First-principles data

According to DFT-r2SCAN, LiBe4H5(BH4)4 in I4 has a D_calc of 0.57 g/cm3, an energy relative to the most stable decomposition products of 30 meV atom⁻¹ and a cohesive energy of 3.16 eV atom⁻¹. According to r²SCAN+rVV10, BiTi2O6 in P-1 has a D_calc of 6.03 g/cm3, an energy relative to the most stable decomposition products of 22 meV atom⁻¹ and a cohesive energy of 5.91 eV atom⁻¹. At the DFT-r2SCAN level, Ag₁₂Sn₁₉ in P2₁/m (nonmagnetic calculation) shows a D_calc of 6.79 g/cm3, a cohesive energy of 3.07 eV atom⁻¹ and an electronic density of states at the Fermi level N(E_F) of 0.167 per eV per atom. According to DFT-r2SCAN, Mo₅N₈V₂ in P6₃/mcm (nonmagnetic calculation) has a D_calc of 7.74 g/cm3, a cohesive energy of 5.81 eV atom⁻¹ and an electronic density of states at the Fermi level N(E_F) of 0.267 per eV per atom.